{"compound": "tetragonal Fe2CoNi", "space_group": "P4/mmm", "system": "(110)-plane biaxial strain: -3%", "method": "EAM (force field)", "remark": "doubtful: it relaxed to a cell whose proportions differ from the given one's by over 8%", "volume [Å³ per atom]": 11.0}
{"compound": "rhombohedral YAlCO", "space_group": "R-3m", "method": "LAK", "electron effective mass [electron masses]": 0.41}
{"compound": "hexagonal CsCdCO3F", "space_group": "P-6m2", "method": "GW (G0W0@PBE)", "computed band gap [eV]": 3.32}
{"compound": "rhombohedral Y3Ni3Cd2N2", "space_group": "R-3m", "method": "r²SCAN", "density [g/cm³]": 6.924, "mean distance to the nearest neighbour [Å]": 2.214, "lattice constant a [Å]": 6.568, "lattice constant c [Å]": 26.79, "mean distance from the Cd site to its first shell of neighbours [Å]": 2.646}